| formula | symmetry | case | method | remark | result |
|---|---|---|---|---|---|
| amorphous Ta$_2$O$_5$ with 4.7 OH/nm² | - | reaction O-H* + O-Zr(NEtMe)3* → (O)2Zr(NEtMe)2* + HNEtMe (later ligand exchange; following O-H* + Zr(NEtMe)4 → O-Zr(NEtMe)3* + HNEtMe; the grafted Zr is bonded to one O and one OH of the surface), A = 1.27 nm² per surface cell | ωB97M-V//r2SCAN+rVV10 | not checked against measurements; may be largely strain; one patch of a glass that a learned potential made | reaction energy to the separated products -0.14 eV; reaction energy to the adsorbed products, before desorption -1.33 eV; desorption energy of the gaseous product 1.19 eV |
| aniline adsorbed on AlN(10-10), with one NH2 on each top Al and one H on each top N | - | associative (non-dissociative) adsorption at 1.08 nm⁻² | r2SCAN+rVV10 | - | minimum H···N distance of the N–H···N hydrogen bonds donated by the adsorbate 2.04 angstrom; largest adsorption-induced change in N-H bond length 0.015 angstrom |
| balanced reaction WF$_6$(g) + 3 CH$_3$CH$_2$OH(g) ⟶ W(s) + 6 HF(g) + 3 CH$_3$CHO(g) | - | - | r2SCAN+rVV10//rev-vdW-DF2 | this method missed its lab check, putting depositions too far uphill | electronic energy of reaction 6.02 eV; ΔG$_{rxn}$ (200 °C, each gas at 1 bar) 2.08 eV; ΔG$_{rxn}$ (300 °C, each gas at 1 bar) 1.35 eV; ΔG$_{rxn}$ (400 °C, each gas at 1 bar) 0.62 eV |
| rutile TiO$_2$ | - | titanium-site ruthenium, spin state with total moment 3 μB for defect charge +1 and 2 μB for defect charge 0, metastable form of the defect at charge +1 | HISS | depends on the cell's size; such barriers missed their lab check, and real ones can be far lower | Marcus electron-capture barrier, q = +1 0.56 eV |
| gaseous Sb(SH)3 | - | name: tris(sulfanyl)antimony | binary-encounter-Bethe (BEB) theory on Hartree-Fock orbitals with an ωB97M-V threshold | this method missed its lab check | maximum total ionisation cross section by electron impact 16.2 Å² |
| RuO$_4$ on Ge(100)-(2×1) with each dimer atom capped by a single Cl | - | associative (non-dissociative) adsorption at 0.78 nm⁻² | rev-vdW-DF2//r2SCAN+rVV10 | not checked against measurements; at best metastable, as a reacted form is lower in r2SCAN+rVV10; a bond of the surface opens | adsorption energy (negative if bound) -0.62 eV |
| amorphous indium gallium oxide with an atomic In:Ga ratio of 2:1 | - | O atom (bonded to 2 In and 2 Ga; 2.22 Å from the defect) at an O vacancy holding two H (charge +2; as one H on metal and a hydroxyl; the missing O was bonded to 1 In and 2 Ga; nearest metals Ga at 1.8 Å, Ga at 2.0 Å, In at 2.6 Å, In at 3.3 Å and In at 3.3 Å) | r2SCAN meta-GGA | such values missed their lab check; a learned potential made the glass; includes a lasting rearrangement of the glass | ¹⁷O NMR quadrupolar coupling parameter C_Q 1.53 MHz; electric field gradient asymmetry parameter 0.88 |
| clean Cu(111) | - | C atom (in C4H10AlO; bonded to 3 H and Al) of the adsorbed product of the step AlMe2(OiPr) → AlMe(OiPr)* + Me*, surface coverage 1.14 nm⁻² | PBEsol ΔSCF on r2SCAN+rVV10 geometries | not checked against measurements; the product may have lower forms; the hole is probably overscreened in this small cell | C 1s CLS (reference: C bonded to 3 H and Al in gas-phase Al(CH3)2(OiPr), work function φ of the adsorbate-free surface added) -1.03 eV |
| surface Ni(CH$_2$CHCH$_2$)$_2$ splitting into Ni(CH$_2$CHCH$_2$) and CH$_2$CHCH$_2$, all adsorbed, on Ni/Si-terminated NiSi(111) precovered with 5.2 CH$_3$ per nm² | - | in-plane cell area 1.16 nm² | RPBE//rev-vdW-DF2 | the saddle has no imaginary mode on a rigid slab; the surface itself rearranges; the layer rearranges into a higher form than its reference, and a lower one may exist; getting through the layer probably has a higher barrier; the saddle is mainly another motion than the bond's breaking; it binds differently on the clean surface | difference in gas-referenced transition-state energy between the covered and clean surfaces (covered − clean) 3.40 eV |
| H$_2$(ads) on Mo$_3$Si(110) with Si termination and a precoverage of 14.8 Si/nm² | - | in-plane cell area 1.35 nm² | RPBE//rev-vdW-DF2 | the same calculation in rev-vdW-DF2 missed its lab check on clean surfaces; the layer has a lower arrangement that the search missed | adsorption energy E$_{ads}$ (negative = bound) 0.02 eV |
| the first intermediate in the aqueous cleavage of the Si-N bond of Si(NH2)F2-N(SiH3)2 (a cluster model of silicon nitride) by two HF | - | 3 further explicit waters, etchant at 1 mol/L, its parts already together, associative path; at this point: adduct | B3LYP-D4/C-PCM | - | Si–N distance to the leaving group 1.721 angstrom |
| amorphous In-Ga-Zn-O (In:Ga:Zn = 1:1:2) | - | O atom (bonded to 1 Ga and 3 Zn; 2.91 Å from the defect) at an O vacancy with one H 2.1 Å away (charge -1; as H on metal; the missing O was bonded to 2 Ga and 1 Zn; the metals nearest to the vacant site are Ga at 1.4 Å, Ga at 1.4 Å, Zn at 2.1 Å, In at 3.1 Å and Zn at 3.1 Å) | r2SCAN meta-GGA | such values missed their lab check; a learned potential made the glass; metals trap two of the electrons, and in HSE06 such forms are almost never as stable as charge +1 | ¹⁷O NMR quadrupolar coupling parameter C_Q 2.32 MHz; electric field gradient asymmetry parameter 0.74 |
| 3C-SiC | F-43m | interstitial Si, 3C polytype, charge +2, spin 1, about C3v symmetry | DD-PBE0 on HSE06 geometries | such values missed their lab check; the ground state is unsure; the cell is far too small for this state; not corrected for spin contamination; values under 150 MHz may be the supercell's | ZFS parameter D (spin-spin only) 6 MHz; magnitude of the spin-spin contribution to the fine-structure parameter E 0.00 MHz |
| GaP | - | gallium-site tungsten, charge +1, spin 1, about Td symmetry, nucleus: P with 1 W at 2.36 Å and 3 Ga at 2.40 Å, 2.36 Å from the atom with the most spin, mean of 4 alike | r2SCAN on HSE06 geometries | - | spin-up minus spin-down electron count in the atom's Voronoi cell 0.023 electrons |
| N on O's site near the interface of SiO2 on Si(001) | - | 0.3 Å into Si from interface 2, 2-fold Si-coordinated site | r2SCAN meta-GGA | one site in one model; includes a wider rearrangement of the stack; its depth differs with its charge; the same calculation in HSE06 missed its lab check | effective electron correlation energy, U_eff, of the defect in charge state 0 0.52 eV |
| amorphous In-Ga-Zn-O (In:Ga:Zn = 5:1:3) | - | O atom (bonded to 2 In and 1 Ga at 1.87 to 2.11 Å), sample 5, generated by quenching, no defect introduced | HSE06 on r2SCAN geometries | such values missed their lab check; a learned potential made the glass | ¹⁷O NMR quadrupolar coupling parameter C_Q 6.00 MHz |
| amorphous In-Ga-Zn-O (In:Ga:Zn = 2:3:1) | - | In atom (neighbours O at 2.10, 2.10, 2.13 and 2.17 Å; nearest metal In at 3.25 Å; 2.25 Å from the defect) with the most spin in its sphere at an O vacancy holding one H (charge 0; as H on metal; the missing O was bonded to 2 In and 2 Ga; nearest metals Ga at 2.0 Å, In at 2.1 Å, Ga at 2.2 Å, In at 2.2 Å and Zn at 3.4 Å) | r2SCAN meta-GGA | not checked against measurements; a learned potential made the glass; it may ionize in a larger cell; this method's Ga and In couplings were 30 to 70% too small in two measured radicals; the isotropic part lacks core polarization; this form is never the stable one in HSE06 | isotropic ¹¹⁵In HFCC 3766 MHz; ¹¹⁵In hyperfine interaction along the principal axis of weakest coupling 3695 MHz; ¹¹⁵In HFCC (intermediate-magnitude principal component) 3700 MHz; strongest principal hyperfine coupling to the indium-115 nucleus 3903 MHz |
| reaction Zr(CH3)2(Cp)* → Zr(CH3)2* + (Cp)* on Al-terminated D023-ZrAl3(110) | - | - | harmonic transition-state theory on RPBE//rev-vdW-DF2 | a much lower path may exist; DFT didn't follow the whole path | log10 k$_f$(200 °C) in s⁻¹ -4.6; log10 k$_f$(300 °C) in s⁻¹ -1.4; log10 k$_f$(400 °C) in s⁻¹ 0.9; log₁₀(k_−1/s⁻¹), reverse step, per site with θ = 1 for each reacting adsorbate, T = 300 °C 2.2 |
| alpha-Al2O3 | R-3c | Y on Al's site next to interstitial H, charge 0, spin 1/2, about C1 symmetry, nucleus: Y with 6 O at 2.06 to 2.29 Å, part of the defect, 2.78 Å from the atom with the most spin | HSE06 hybrid DFT | this charge is never the stable one | spin-up minus spin-down electron count in the atom's Voronoi cell -0.002 electrons; site-projected net spin of p character (PAW sphere) -0.002 electrons; N$_d$↑ − N$_d$↓ in the atom's PAW sphere -0.003 electrons; f-orbital spin population in the atom's PAW sphere -0.001 electrons |
| H interstitial near the interfaces of a HfO$_2$/SiO$_2$/Si(110) gate stack | - | 0.1 Å into the Si from interface 1, the upper (110) face of Si against SiO2, bonded to 1 O at charge +1, bonded to 1 Si at charge -1 | HSE06 hybrid DFT | one site in one model; its rebonding leaves an atom further out short of a bond; its depth differs with its charge; this method missed its lab check | effective electron correlation energy, U_eff, of the defect in charge state 0 -0.23 eV |
| amorphous In-Ga oxide (In:Ga = 1:2) | - | Ga atom (bonded to 4 O; 3.62 Å from the defect) at an O vacancy (charge +2; the missing O was bonded to 3 Ga; nearest metals Ga at 1.9 Å, Ga at 2.2 Å, Ga at 2.6 Å, In at 2.8 Å and Ga at 3.1 Å) | r2SCAN meta-GGA | not checked against measurements; a learned potential made the glass; includes a lasting rearrangement of the glass; without the cell's charged background, about 0.2 eV higher per unit of positive charge; with the core hole its sign may differ | initial-state Ga 1s binding energy relative to the average for gallium in the defect-free film -0.08 eV; Ga 1s binding energy shift without final-state effects, relative to the same atom in the absence of the defect -0.07 eV |
| amorphous In-Ga oxide (In:Ga = 3:1) | - | O atom (bonded to 3 In and 1 Ga; 3.54 Å from the defect) at interstitial H (charge -1; as a hydroxyl; nearest metals In at 2.5 Å, In at 2.5 Å, In at 2.8 Å, In at 3.0 Å and In at 3.3 Å) | r2SCAN meta-GGA | such values missed their lab check; a learned potential made the glass; it may ionize in a larger cell; metals trap two of the electrons, and in HSE06 such forms are almost never as stable as charge +1; includes a lasting rearrangement of the glass | ¹⁷O NMR quadrupolar coupling parameter C_Q 2.19 MHz; electric field gradient asymmetry parameter 0.13 |
| NH$_2$-functionalized α-cristobalite SiO$_2$(101) (4.9 groups/nm²) | - | C atom (in CHO; bonded to H and O, and to N of the surface) of reacted CO (turned into CH2NO (with NH2 from the slab, on Si)), surface coverage 0.61 nm⁻² | r2SCAN ΔSCF on r2SCAN+rVV10 geometries | not checked against measurements; one of several forms of this termination; the surface is metastable, as it has a lower form; other products may be lower; less sure, as electrons probably drifted into a level that the hole pulls down | C 1s XPS chemical shift referenced to the C atom bonded to O in the free CO molecule -3.97 eV; electronic relaxation part of the carbon 1s XPS shift, referenced to C attached to O in CO vapour -3.02 eV |
| MgZnO$_2$ in space group Pmc2₁ doped to 1.3×10²¹ cm⁻³ with Nb on the Zn sublattice (6.25% of sites) | - | ordered alloy supercell, periodic charge-neutral doping, pristine r2SCAN lattice constants, SOC not included | LAK on r2SCAN geometries | the same calculation in HSE06 missed its lab check | Fermi level position above the VBM 3.929 eV; doping-induced increase in optical bandgap 1.085 eV; electron Drude effective mass 0.523 m₀; unscreened Drude plasma energy 1.87 eV |